Q: What does revTPSS give for ordered Cd0.8Zn0.2Se in I-4m2?
A: The mean atomic volume is 28 Å³/atom.

Task: estimate the r2SCAN result for MgCd2Zn2O5 in R3m.
Answer: formation energy per atom -1.6 eV/atom

Q: What does HSE06 give for CaRhCu4 in F-43m (on the lattice of CaAgCu4)?
A: The DOS within ~0.2 eV of EF is 0.299 states/eV per atom.

Task: estimate the HSE06 result for Ag4Si in Cmmm.
Answer: DOS within ~0.2 eV of EF 0.310 states/eV per atom

Task: estimate the r2SCAN+D4+SOC result for Au4Al in Cmmm.
Answer: formation energy per atom -0.2 eV/atom

Task: estimate the PET-OMAD-S (machine-learned potential) result for GaAlNAs in R3m.
Answer: formation energy per atom -0.3 eV/atom

Q: What does r2SCAN+D3(BJ) give for HP1-SiS2 in P2_1/c (+1.6% uniaxial strain along [010])?
A: The lowest optical phonon frequency at Γ (imaginary shown as negative) is 83.46 cm⁻¹.

Q: What does HSEsol give for Ga5AlN2P4 in P3m1 (-0.8% biaxial strain in the (11-20) plane)?
A: The computed smallest direct gap is 0.204 eV.

Task: estimate the r2SCAN result for AcZn2PAs4 in I-42m.
Answer: mean atomic volume 23 Å³/atom

Q: What does PBEsol give for Cr2IrAu5 in I4/mmm?
A: The mean atomic volume is 16 Å³/atom.

Q: What does PET-OMat-S (machine-learned potential) give for CaHgCl2 in R-3m (+1.12% shear strain between [0001] and [11-20])?
A: The E(ε) − E(0) is 0.000 meV atom⁻¹.

Q: What does TASK give for LaYCu2O2Te2 in P4mm (remark: doubtful)?
A: The average electron effective mass is 0.45 m₀.

Task: estimate the r2SCAN+rVV10 result for FeC2N2S2 in C2/m (+1.5% uniaxial strain along [100]) (remark: not the ground state).
Answer: mean transverse strain ε_trans -0.358 %

Q: What does rev-vdW-DF2 give for ScYN2 in Pmmn (remark: doubtful: it includes the strain energy of another functional's geometry)?
A: The formation energy per atom is -2.0 eV/atom.

Q: What does r2SCAN give for BaLaAu2Zn2 in P-3m1?
A: The formation energy per atom is -0.7 eV/atom.

Task: estimate the MGGAC result for AgCu3O2 in P2.
Answer: computed smallest direct gap 0.607 eV

Q: What does LDA give for YBiO2I2 in P4mm (+3% biaxial strain in the (001) plane)?
A: The E(ε) − E(0) is 16.99 meV atom⁻¹ and the average of the two in-plane principal stresses (tension taken as positive) is 3.872 GPa.

Task: estimate the HSE06 result for Sc2HfSe4 in Cmmm (remark: doubtful: it includes the strain energy of another functional's geometry).
Answer: formation energy per atom -1.7 eV/atom

Task: estimate the PET-OMAD-S (machine-learned potential) result for Ca3AgAl3Sn2 in P-62m (remark: without LO-TO splitting).
Answer: highest phonon wavenumber at q = 0 (without LO–TO splitting) 281 cm⁻¹

Q: What does HSE06 give for Y2Se3 in C2/m (+1.5% biaxial strain in the (001) plane)?
A: The lowest optical phonon frequency at Γ (imaginary shown as negative) is 73.13 cm⁻¹.

Q: What does PBEsol give for NaCaHgSb in F-43m?
A: The orientationally averaged effective hole mass (harmonic average) is 0.134 m₀, the modulus of rigidity (Hill average) is 24.23 GPa, the isotropic Young's modulus in the Voigt–Reuss–Hill (VRH) scheme is 59.23 GPa, the elastic stiffness c11 is 71.03 GPa and the elastic stiffness c12 is 17.79 GPa.

Task: estimate the r2SCAN result for CaTiPt2In in I-4m2.
Answer: DOS within ~0.2 eV of EF 0.878 states/eV per atom

Q: What does OFR2 give for Mg2Sc3AlO8 in R-3m?
A: The mean atomic volume is 11 Å³/atom.

Task: estimate the r2SCAN result for ordered Si0.5Sn0.5 in Cm.
Answer: DOS within ~0.2 eV of EF 0.030 states/eV per atom